{"formula": "alpha-phase Al2O3 with a clean exposed (0001) plane", "case": "ordered monolayer of the carboxylic acid C9H18O2 (R-COOH → RCOO* + H*, R = octyl, H* on a surface anion)", "xc": "optB88-vdW on rev-vdW-DF2 geometries", "remark": "this kind of calculation missed its lab check", "surface coverage that minimizes the energy per molecule (out of 2.56, 3.41 and 5.11) [molecules/nm²]": 3.41}
{"formula": "(001) face of bare monoclinic HfO2", "case": "ordered monolayer of the carboxylic acid C7H6O2 (R-COOH → RCOO* + H*, R = phenyl, H* on a surface anion)", "xc": "rev-vdW-DF2", "remark": "this kind of calculation missed its lab check; at one density or more, includes a rearrangement of the surface", "most favorable packing density by energy per molecule (2.53 or 3.79) [molecules/nm²]": 2.53}
{"formula": "bare Mo(110)", "case": "ordered monolayer of the thiol C4H10S (R-SH → RS* + ½ H2, R = butyl)", "xc": "rev-vdW-DF2", "remark": "this kind of calculation missed its lab check", "surface coverage that minimizes the energy per molecule (out of 3.58, 4.09 and 4.77) [molecules/nm²]": 3.58}
{"formula": "bare Cu(111)", "case": "ordered monolayer of the phosphonic acid C4H11O3P (R-PO(OH)2 → RPO3H* + ½ H2, R = butyl)", "xc": "rev-vdW-DF2", "remark": "this kind of calculation missed its lab check", "surface coverage that minimizes the energy per molecule (out of 3.64, 4.55 and 5.21) [molecules/nm²]": 4.55}
{"formula": "pristine (0001) facet of Ru", "case": "ordered monolayer of the sulfonic acid C8H18O3S (R-SO3H → RSO3* + ½ H2, R = octyl)", "xc": "r2SCAN+rVV10 on rev-vdW-DF2 geometries", "remark": "this kind of calculation missed its lab check", "surface coverage that minimizes the energy per molecule (out of 3.17, 3.97 and 4.54) [molecules/nm²]": 4.54}